Calculations on Ge₄Te₅ (P3̄m1) with HSE yield a calculated band gap of 0.00 eV.

Calculations on the (310) facet of Hf-Ta compound HfTa₃ (Fm3̄m) with r²SCAN+rVV10 yield a work function of 3.82 eV.